Computed values

β-ZrF₄ (100) facet, ligand transfer F* + SiCl(CH3)3 → Cl* + SiF(CH3)3, which hands Cl to a top Zr atom (originally bonded to 6 F), periodic surface cell, 1.54 nm² in area
functional: r²SCAN+rVV10
chlorine-zirconium distance in the transition-state geometry, for the bond that forms: 2.49 Å
silicon-fluorine distance in the transition-state geometry, for the bond that forms: 2.14 Å
Si-Cl separation at the saddle point (bond broken in the reaction): 2.61 Å
F-Zr separation at the saddle point (bond broken in the reaction): 2.03 Å
lower bound on the magnitude of the transition-state imaginary frequency: 179 cm⁻¹

m-ZrO₂(-111), clean surface, ligand transfer O* + SO2Cl2 → O-SO2Cl* + Cl*, which hands Cl to a top Zr atom (originally bonded to 6 O), periodic surface cell, 1.33 nm² in area
functional: r²SCAN+rVV10
chlorine-zirconium distance in the transition-state geometry, for the bond that forms: 2.94 Å
sulfur-oxygen distance in the transition-state geometry, for the bond that forms: 2.26 Å
S-Cl separation at the saddle point (bond broken in the reaction): 2.12 Å
lower bound on the magnitude of the transition-state imaginary frequency: 147 cm⁻¹